First-principles data

* intermetallic La3Ga (space group Pm-3m, cubic): r²SCAN plasma energy 4.21 eV, rms band velocity at the Fermi level 3.67 ×10⁵ m/s, bulk resistivity × electron mean free path 11.3 ×10⁻¹⁶ Ω m²